DFT results

Na at an interstitial site in diamond (carbon) (charge state +1) was studied in HSE06 (remark: from a small supercell, whose images affect the defect strongly), where its nearest-neighbor Na–C distance (4 C atoms) equals 1.71 Å, its longitudinal force constant ΦL(Na–C) for the 4 C atoms nearest to Na equals 29.3 eV/Å², its Na–C distance (5th to 10th nearest C atoms) equals 1.89 Å and its Na–C stretching force constant for the 5th to 10th nearest C atoms equals 15.8 eV/Å².